The (100) face of Mg₂LaZn₂ (I4/mmm) (4.3 Å thick) was studied in DFT (PBEsol), where its work function equals 3.51 eV.
Within MS-B86bl, the (010) face of ordered Ta₀.₅Nb₀.₅Au (Cmm2) (8.4 Å thick) is found to have a work function of 4.55 eV.